Simulation summary

1. gaseous ClF3, name: chlorine trifluoride: ωB97X-D3(BJ) Hirshfeld charge on the Cl atom 0.46 e, least positive Hirshfeld charge on one F atom -0.21 e, most positive Hirshfeld charge on one F atom -0.05 e
2. gaseous YCl3(NHMe2), name: trichloro(dimethylamine)yttrium: binary-encounter-Bethe (BEB) theory on Hartree-Fock orbitals with an ωB97M-V threshold (remark: not checked against measurements; Hartree-Fock's electronic state may differ from DFT's) total electron-impact ionization cross section at 100 eV 19.8 Å², total electron-impact ionization cross section at 200 eV 15.6 Å², total electron-impact ionization cross section at 500 eV 9.08 Å², total electron-impact ionization cross section at 1000 eV 5.48 Å²
3. Hf adatom on a freestanding 2H-WS₂ monolayer: HSE most stable charge with Fermi level in mid gap 1 e, highest stable charge 1 e, lowest stable charge 0.00 e
4. polar orthorhombic (Pca21) Hf0.5Zr0.5O2 with N on 6.25% of the anion sites and compensating vacancies on 3.12% of the O sites, stress-free, one quasi-random Hf16Zr16O58N4 cell: GGA-PBEsol (remark: not checked against measurements) Hill bulk modulus 215 GPa, Hill shear modulus 97 GPa
5. monoclinic zirconia (space group P2₁/c), Ge_Zr center, charge -1, spin 1/2, about C1 symmetry, nucleus: O with 1 Ge at 1.84 Å and 2 Zr at 2.07 to 2.17 Å, 1.84 Å from the atom with the most spin: HSE (remark: this charge is never the stable one) isotropic ¹⁷O hyperfine coupling a -48.5 MHz, axial ¹⁷O hyperfine coupling b (A∥ = a + 2b) -13.2 MHz, quadrupole coupling eQVzz/h of ¹⁷O -3.89 MHz, field-gradient asymmetry η 0.36, net spin on the atom (in its Voronoi cell) 0.076 electrons, net s spin on the atom (in its PAW sphere) 0.006 electrons
6. amorphous phase of In-Ga-Zn-O with 2:1:1 cation stoichiometry, O atom (neighbours Ga at 1.91 Å (which has 5 O), In at 2.05 Å (5 O), In at 2.25 Å (6 O), In at 2.36 Å (6 O)), defect-free, quenched sample 3, 1 eV broadening, energy scale calibrated to ZnO's measured peak: r2SCAN with half a core hole (remark: such values missed their lab check; a learned potential made the glass) onset of the O K-edge absorption (where the cross-section reaches 0.25 Mb) 531.08 eV, centroid of the O K-edge absorption (over 528 to 548 eV) 539.14 eV, peak energy of the O K-edge absorption (1st of 4 peaks) 534.7 eV, peak energy of the O K-edge absorption (2nd of 4 peaks) 539.7 eV, peak energy of the O K-edge absorption (3rd of 4 peaks) 541.2 eV, peak energy of the O K-edge absorption (4th of 4 peaks) 546.9 eV
7. cleavage of the Si-Si bond in the Si model cluster SiH₂(SiH₃)-SiH₃ by HO₂⁻ in aqueous solution with retention of the anion's O-O bond, 3 further explicit waters, etchant at 1 mol/L, associative path: DLPNO-CCSD(T)/CBS//B3LYP-D4 plus ωB97M-V/SMD solvation (remark: this method missed its lab check; no saddle was found, so a constrained structure stands in for it) Gibbs energy of the second transition state relative to the separated reactants (Si-Si breaks, 25 °C) 72.7 kJ/mol
8. tetragonal perovskite lead titanate, Y_Pb center: DD-RSH-CAM distance from the Y atom to its nearest neighbour, O (charge +1) 2.31 Å, displacement of the Y atom from the lattice site (charge +1) 0.14 Å, distance from the Y atom to its nearest neighbour, O (charge 0) 2.30 Å, displacement of the Y atom from the lattice site (charge 0) 0.17 Å